DFT results

r²SCAN+rVV10 run on freestanding (-111)-oriented monoclinic ZrO₂ (P21/c) thin film with a thickness of 5 cation layers, 2 H₂O adsorbed on each surface per 44 Å² cell (remark: not checked against measurements) finished: ⟨M–O⟩ bond length of 3-coordinated surface O atoms = 2.14 Å, average Bader charge of 3-fold coordinated surface O = -1.32 e, ⟨M–O⟩ bond length of 4-coordinated surface O atoms = 2.19 Å, average Bader charge of 4-fold coordinated surface O = -1.36 e, mean OH–cation bond distance for surface OH with 1 cation neighbour = 2.10 Å, ⟨q_Bader⟩ of μ_1-OH at the surface = -0.70 e
r²SCAN+rVV10 run on a free-standing (111) film of 5 cation layers cut from polar orthorhombic (Pca21) HfO2, polar axis c, with 4 × (O replaced by NH) on each face per 45 Å² cell (remark: not checked against measurements) finished: avg. O bond length (O CN = 3, positive polar face) = 2.12 Å, ⟨q_Bader⟩ of O_3c at the positive polar surface = -1.34 e, avg. O bond length (O CN = 4, positive polar face) = 2.17 Å, ⟨q_Bader⟩ of O_4c at the positive polar surface = -1.34 e
r²SCAN+rVV10 run on 6-cation-layer rutile (P42/mnm) TiO₂(100) slab in vacuum, 2×2 cell, with 3 × (O replaced by 2 F) on each face per 54 Å² cell (remark: not checked against measurements) finished: ⟨M–O⟩ bond length of 3-coordinated surface O atoms = 2.02 Å, average Bader charge of 3-fold coordinated surface O = -1.23 e
r²SCAN+rVV10 run on freestanding (111)-oriented monoclinic Hf₀.₅Zr₀.₅O₂ (P21/c) thin film with a thickness of 5 cation layers, Hf/Zr in alternate layers, double-sided adsorption, 3 H₂O per side, cell area 49 Å² (remark: not checked against measurements; sensitive to the arrangement of H) finished: mean bond distance from O to its 3 nearest-neighbor cations at the surface where the vacuum level is higher = 2.12 Å, average Bader charge of 3-fold cation-coordinated oxygen at the higher-vacuum-level surface = -1.31 e, mean bond distance from O to its 4 nearest-neighbor cations at the surface where the vacuum level is higher = 2.18 Å, average Bader charge of 4-fold cation-coordinated oxygen at the higher-vacuum-level surface = -1.36 e, average cation–OH bond length for OH coordinated to 1 cation on the higher-vacuum-level face = 2.09 Å, mean Bader charge on OH coordinated to 1 cation on the higher-vacuum-level side = -0.68 e
r²SCAN+rVV10 run on unsupported (0001) nanosheet of 6 cation layers taken from the wurtzite polymorph of ZnO (P6_3mc), 2×2 periodicity, ion pairs adsorbed at 2 per 36 Å², NH₂⁻ on the positive side and H⁺ on the negative side (remark: not checked against measurements) finished: average M–O_3c bond length on the negative polar face = 1.89 Å, mean QTAIM charge of O coordinated by 3 cations at the negative-polarization surface = -1.25 e, average cation–OH bond length for 3-fold coordinated OH on the negative polar surface = 2.05 Å, Bader charge averaged over OH species bonded to 3 cations at the surface with negative bound charge = -0.65 e
r²SCAN+rVV10 run on free-standing Al₂O₃(100) (θ parent phase, C2/m, thickness of 6 cation layers), indices based on a 11.8 × 2.9 × 5.6 Å unit cell, 2×1 supercell, coverage of 2 H₂O per 33 Å² on each side (remark: not checked against measurements) finished: ⟨M–O⟩ bond length of 3-coordinated surface O atoms = 1.84 Å, average Bader charge of 3-fold coordinated surface O = -1.66 e, mean OH–cation bond distance for surface OH with 1 cation neighbour = 1.87 Å, ⟨q_Bader⟩ of μ_1-OH at the surface = -0.79 e, ⟨M–OH⟩ bond length for surface OH shared by 3 metal centers = 2.04 Å, Bader group charge averaged over surface OH species with 3-fold cation coordination = -0.86 e
r²SCAN+rVV10 run on free-standing (11-20) film of 3 cation layers cut from hexagonal (P-3m1) La2O3, orientation given in the axes of a 3.9 × 3.9 × 6.1 Å cell, both faces clean (remark: not checked against measurements) finished: ⟨M–O⟩ bond length of 3-coordinated surface O atoms = 2.39 Å, average Bader charge of 3-fold coordinated surface O = -1.37 e
r²SCAN+rVV10 run on C2/m β-Ga₂O₃ as a free-standing (001) film of 6 cation layers, indices based on a 12.2 × 3.0 × 5.8 Å unit cell, 2×1 supercell, coverage of 5 H₂O per 37 Å² on each side (remark: not checked against measurements) finished: ⟨M–O⟩ bond length of 3-coordinated surface O atoms = 1.88 Å, average Bader charge of 3-fold coordinated surface O = -1.30 e, ⟨M–O⟩ bond length of 4-coordinated surface O atoms = 2.01 Å, average Bader charge of 4-fold coordinated surface O = -1.31 e, mean OH–cation bond distance for surface OH with 1 cation neighbour = 1.84 Å, ⟨q_Bader⟩ of μ_1-OH at the surface = -0.64 e
r²SCAN+rVV10 run on 8-cation-layer CeO₂(110) slab (fluorite, Fm-3m) in vacuum, 6 H₂O adsorbed on each surface per 42 Å² cell (remark: not checked against measurements) finished: ⟨M–O⟩ bond length of 3-coordinated surface O atoms = 2.25 Å, average Bader charge of 3-fold coordinated surface O = -1.14 e, mean OH–cation bond distance for surface OH with 1 cation neighbour = 2.34 Å, ⟨q_Bader⟩ of μ_1-OH at the surface = -0.66 e, ⟨M–OH⟩ bond length for surface OH shared by 3 metal centers = 2.46 Å, Bader group charge averaged over surface OH species with 3-fold cation coordination = -0.63 e